DFT results

Ca2Pd2Cu (Fdd2) by vdW-DF-cx → density of states within about 0.2 eV of the Fermi energy 0.373 states/eV per atom
SrCa3Zn2 (P4mm) by DFT (r2SCAN) → density of states within about 0.2 eV of the Fermi energy 0.779 states/eV per atom
TiSnS2Se2 (Imm2, #44), (110) surface plane, slab thickness = 5.1 Å by DFT-PBEsol → density of states within about 0.2 eV of the Fermi energy 0.265 states/eV per atom
Pd8In, (110) film, about 12 Å thick ({100} on the underlying cubic axes) by SCAN+rVV10 → density of states within about 0.2 eV of the Fermi energy 1.171 states/eV per atom
HfTi4N4 (I4/m, #87) by EV93 → density of states within about 0.2 eV of the Fermi energy 0.489 states/eV per atom
CaPdAgSi2 (I-4m2, #119), (100) surface plane, slab thickness = 4.2 Å by hybrid DFT (HSE06) (remark: doubtful) → density of states within about 0.2 eV of the Fermi energy 0.280 states/eV per atom
Ti2NbGe6, (001) film, about 14 Å thick ({0001} on the underlying hexagonal axes) by hybrid DFT (HSE06) → density of states within about 0.2 eV of the Fermi energy 0.503 states/eV per atom
PtSn2 (P21/c, #14), (010) surface plane, slab thickness = 6.6 Å by DFT (r2SCAN) → density of states within about 0.2 eV of the Fermi energy 0.494 states/eV per atom
Ti2TaMo3 (P4mm, #99), (110) surface plane, slab thickness = 6.7 Å by DFT-PBEsol → density of states within about 0.2 eV of the Fermi energy 1.046 states/eV per atom
Ta5Se2 (I4/mmm, #139), ultrathin sheet, 1-layer-thick film by rev-vdW-DF2 → density of states within about 0.2 eV of the Fermi energy 0.681 states/eV per atom
CoMoAs2 (P63/mmc, #194) by r2SCAN+rVV10 → density of states within about 0.2 eV of the Fermi energy 0.497 states/eV per atom
Ti3FeN (Cmcm, #63), (110) surface plane, slab thickness = 11.4 Å by hybrid DFT (HSE06) → density of states within about 0.2 eV of the Fermi energy 0.499 states/eV per atom
ScSbTe (Pnma), (010) surface, 4.0 Å film by optPBE-vdW → density of states within about 0.2 eV of the Fermi energy 1.057 states/eV per atom
Ni2GaP, (010) film, about 8 Å thick (on the ordered crystal's own axes), with As for the outermost P by OFR2 → density of states within about 0.2 eV of the Fermi energy 0.511 states/eV per atom
MgFe4Rh5 (P4/mmm) by DFT (LDA) → density of states within about 0.2 eV of the Fermi energy 0.780 states/eV per atom, spin polarization around the Fermi energy -57.71 %, largest single-site spin moment (m_max) 3.106 μ_B
TiNbVIr (F-43m, #216), (110) surface plane, slab thickness = 13.1 Å by HSE12s → density of states within about 0.2 eV of the Fermi energy 0.643 states/eV per atom
CaPdBi, (100)-oriented film, ~11 Å thick, indexed on the ordered crystal's axes, outermost Bi replaced by Zn by DFT-PBEsol → density of states within about 0.2 eV of the Fermi energy 0.481 states/eV per atom
VP4 (C2/m, #12), (001) surface plane, slab thickness = 14.6 Å by DFT (r2SCAN) → density of states within about 0.2 eV of the Fermi energy 0.308 states/eV per atom
Mg2B (P-3m1, #164), (11-20) surface plane, slab thickness = 6.3 Å by MGGAC → density of states within about 0.2 eV of the Fermi energy 0.275 states/eV per atom
HfTi2N2 (Immm), (010) surface, 8.2 Å film by hybrid DFT (HSE06) → density of states within about 0.2 eV of the Fermi energy 0.349 states/eV per atom
Fr3Bi, (110) film, about 10 Å thick by DFT-PBEsol (remark: doubtful) → density of states within about 0.2 eV of the Fermi energy 0.659 states/eV per atom
La2Au (Pnma, #62), (001) surface plane, slab thickness = 18.8 Å by r2SCAN+SOC → density of states within about 0.2 eV of the Fermi energy 0.998 states/eV per atom
Mn2B (Fddd), (010) surface, 3.5 Å film by DFT (r2SCAN) → density of states within about 0.2 eV of the Fermi energy 0.554 states/eV per atom, spin polarization around the Fermi energy 5.05 %, largest single-site spin moment (m_max) 3.363 μ_B
Zr2CuZn6, (0001)-oriented film, ~11 Å thick, indexed on the ordered crystal's axes, outermost Zn replaced by Mg by hybrid DFT (HSE06) → density of states within about 0.2 eV of the Fermi energy 0.616 states/eV per atom
Ti5WGe2Si2 (Cmmm, #65) by HISS → density of states within about 0.2 eV of the Fermi energy 0.456 states/eV per atom
MgNi2Al (Fm-3m, #225), (110) surface plane, slab thickness = 6.2 Å by HISS → density of states within about 0.2 eV of the Fermi energy 0.420 states/eV per atom
Ni2AuCu (P4mm, #99) by HSEsol (remark: doubtful: the run may have ended in a false, metastable or unconverged electronic or spin state) → density of states within about 0.2 eV of the Fermi energy 0.375 states/eV per atom, spin polarization around the Fermi energy -45.43 %, largest single-site spin moment (m_max) 0.999 μ_B
MnP-type PdSi (Pnma), (110) surface, 4.4 Å film by r2SCAN+SOC (remark: doubtful) → density of states within about 0.2 eV of the Fermi energy 0.372 states/eV per atom
Cu4MnTe4 (I-42m, #121), (001) surface plane, slab thickness = 11.8 Å by hybrid DFT (HSE06) → density of states within about 0.2 eV of the Fermi energy 0.318 states/eV per atom, spin polarization around the Fermi energy 30.04 %, largest single-site spin moment (m_max) 4.200 μ_B
CaLa4Zn5 (P4/mmm, #123) by vdW-DF2 → density of states within about 0.2 eV of the Fermi energy 0.955 states/eV per atom
Ca4ZnAl (P4/mmm, #123), (110) surface plane, slab thickness = 10.4 Å by hybrid DFT (HSE06) (remark: doubtful) → density of states within about 0.2 eV of the Fermi energy 0.612 states/eV per atom
Sc4BBi2 (I4/mmm, #139) by HISS+SOC → density of states within about 0.2 eV of the Fermi energy 0.593 states/eV per atom